DFT results

## Zr$_{2}$CdAu (space group P2$_{1}$/m)
DFT-PBEsol results
average DOS within approximately ±0.4 eV of the Fermi level: 0.655 states/eV per atom

## TaWNb$_{2}$Si$_{4}$P$_{4}$ (space group I4mm)
DFT-PBEsol results
average DOS within approximately ±0.4 eV of the Fermi level: 0.239 states/eV per atom
VRH shear modulus G: 123.1 GPa
modulus of elasticity (Hill average): 304.6 GPa
highest phonon frequency at q = 0 for the cell used in the calculation: 535.3 cm-1
ΔE$_{mix}$ vs. P4mm TaNbSi$_{2}$P$_{2}$ and P4mm WNbSi$_{2}$P$_{2}$: -6.585 meV atom⁻¹
Poisson's ratio (Voigt–Reuss–Hill average): 0.237

## Cd$_{3}$ZnS$_{2}$Se$_{2}$ (space group Amm2)
TASK results
calculated widest gap in the density of states around E$_{F}$: 1.076 eV
calculated E$_{LUMO}$ − E$_{HOMO}$: 1.076 eV

## WPt$_{6}$In (space group P4/mmm), neutral antisite In on the Pt sublattice (next to 4 In and 8 Pt), 32-atom supercell
DFT-r2SCAN results
average DOS within approximately ±0.4 eV of the Fermi level: 0.639 states/eV per atom

## Cs2HfCl4Br2 (space group C2/m), (100) surface, 6.4 Å film
r2SCAN+SOC results
IP: 6.2 eV

## CdZn$_{3}$STe$_{3}$ (space group Amm2)
MACE-MPA-0 (machine-learned potential) results
θ$_{D}$ from elastic constants: 211.9 K

## Sc$_{2}$InN (space group Cmcm)
DFT-PBEsol results
average DOS within approximately ±0.4 eV of the Fermi level: 0.535 states/eV per atom

## Cd$_{5}$ZnSTe$_{5}$ (space group P3m1), neutral missing Cd atom (site 4 of 5), 36-atom supercell
DFT-HSE06 results
calculated widest gap in the density of states around E$_{F}$: 1.608 eV
calculated E$_{LUMO}$ − E$_{HOMO}$: 0.000 eV
largest local spin magnetic moment μ$_{spin}$: 0.000 μ_B

## TlCoCl$_{3}$ (space group P6$_{3}$/mmc), (10$\bar{1}$0) face, 17.6 Å thick
DFT-PBEsol results
E$_{vac}$ − E$_{F}$: 5.2 eV

## NbCuTe2 (space group P21/m)
HISS results
average DOS within approximately ±0.2 eV of the Fermi level: 0.218 states/eV per atom

## Ga7P3As4 (space group R3), Te substituting for As (site 2 of 2), 1 in 8
DFT-PBEsol results
remark: doubtful
ΔE$_{sub}$: 1.1 eV

## TiNiSnS$_{3}$ (space group P2$_{1}$/m), freestanding sheet, 2 monolayers
vdW-DF2 results
cleavage energy E$_{cl}$: 0.5 J/m2

## InGeBr$_{3}$ (space group R$\bar{3}$), (10$\bar{1}$1) face, 12.2 Å thick
DFT-PBEsol results
average nearest-neighbour interatomic distance: 2.725 Å
vertical distance between the film's topmost and bottommost nuclei: 10.56 Å
shortest interatomic distance: 2.493 Å

## ZnPbTi$_{4}$N$_{2}$ (space group P$\bar{6}$m2), neutral missing Ti atom (site 1 of 2), 32-atom supercell, referenced to the pure elements
DFT-HSE06 results
remark: doubtful: it includes the strain energy of another functional's geometry
ΔE$_{f}$: 3.4 eV

## LiN$_{3}$ (space group R$\bar{3}$m), (11$\bar{2}$0) face, 9.7 Å thick
GW (G0W0@r2SCAN) results
remark: doubtful
calculated energy band gap: 7.7 eV

## Rb2Li4SbBi (space group Pmm2), neutral Li-on-Sb antisite, 32-atom cell, from the pure elements
SevenNet-0 (machine-learned potential) results
ΔE$_{f}$: 2.8 eV

## La$_{2}$Cd$_{2}$PSbO$_{2}$ (space group P4mm), neutral antisite Cd on the Sb sublattice, 32-atom supercell, referenced to the pure elements
r2SCAN+D4 results
remark: doubtful: it includes the strain energy of another functional's geometry
ΔE$_{f}$: 1.9 eV

## Ba$_{2}$ZnReO$_{6}$ (space group Fm$\bar{3}$m)
DFT-r2SCAN results
calculated E$_{LUMO}$ − E$_{HOMO}$: 0.000 eV

## MgNi$_{6}$As$_{4}$ (space group P$\bar{6}$m2)
DFT-r2SCAN results
ΔE$_{f}$: -0.3 eV atom⁻¹

## KLaS$_{2}$ (space group R$\bar{3}$m), (11$\bar{2}$0) face, 6.4 Å thick
DFT-r2SCAN results
electron affinity (EA): 2.0 eV

## CoPt$_{3}$Ni$_{2}$Si$_{6}$ (space group P4mm), Al substituting for Ni (site 1 of 2), 1/8 substitution
DFT-r2SCAN results
average DOS within approximately ±0.4 eV of the Fermi level: 0.299 states/eV per atom

## IrPt$_{2}$CuAl$_{8}$ (space group C222), neutral antisite Cu on the Pt sublattice (next to 8 Al and 2 Ir), 36-atom supercell
r2SCAN+SOC results
average DOS within approximately ±0.4 eV of the Fermi level: 0.384 states/eV per atom

## GaAl$_{2}$BAs$_{4}$ (space group R3m), neutral antisite As on the Al sublattice (site 2 of 2), 32-atom supercell
DFT-PBEsol results
remark: doubtful
net magnetic moment of the simulation cell (spin only): 0.206 μ_B
largest local spin magnetic moment μ$_{spin}$: 0.031 μ_B

## AuSn$_{5}$P$_{4}$ (space group I4/mmm), (001) face, 13.8 Å thick
DFT-HSE06 results
average DOS within approximately ±0.2 eV of the Fermi level: 0.315 states/eV per atom

## Ti$_{12}$PtIn$_{3}$ (space group P4/mmm), neutral antisite Pt on the In sublattice (site 2 of 2), 32-atom supercell, referenced to the pure elements
DFT-HSE06 results
remark: doubtful: it includes the strain energy of another functional's geometry
ΔE$_{f}$: -1.7 eV

## Ta$_{2}$Co$_{5}$NiAl$_{4}$ (space group I4/mmm)
N12 results
V/N: 12 Å^3/atom

## Fe5Si (space group P-3m1)
MACE-MPA-0 (machine-learned potential) results
ΔE$_{f}$: -0.2 eV atom⁻¹

## MgPb$_{2}$SSe$_{2}$ (space group P3m1)
DFT-HSE06 results
calculated minimum vertical band gap: 1.165 eV
hole effective mass m$_{h}$* harmonically averaged over directions: 0.227 mₑ

## KInBr$_{3}$ (space group P$\bar{3}$), Sr substituting for K (9-fold site), 1/8 substitution
DFT-PBEsol results
remark: doubtful: the moment doesn't fit the electron count, so bands are partly filled on this k-mesh
calculated widest gap in the density of states around E$_{F}$: 1.730 eV
calculated E$_{LUMO}$ − E$_{HOMO}$: 0.000 eV

## orthorhombic Sb$_{2}$Se$_{3}$ (space group Pnma), freestanding sheet, 1 layer thick
rev-vdW-DF2 results
calculated minimum vertical band gap: 0.856 eV
expt.: bulk Sb2Se3 (Pnma): smallest direct gap = 1.22 eV

## Zr$_{5}$AgSn$_{3}$ (space group P6$_{3}$/mcm), neutral missing Sn atom, 36-atom supercell, referenced to the pure elements
DFT-r2SCAN results
ΔE$_{f}$: 3.2 eV

## Ta$_{2}$WMoO$_{11}$ (space group R3m), Zr substituting for Ta (site 2 of 2), 1/4 substitution
r2SCAN+rVV10 results
net magnetic moment of the simulation cell (spin only): 0.998 μ_B
largest local spin magnetic moment μ$_{spin}$: 0.274 μ_B